| Formula | Space group | System | Theory | Remark | Adsorption energy of H by r2SCAN [eV] |
|---|---|---|---|---|---|
| Cu₃Te₂ | P4mm | - | r2SCAN | +0.40 eV on another face | 0.654 |
| TiFePt2 | P4/mmm | (111) surface, slab: large | r2SCAN | - | -0.501 |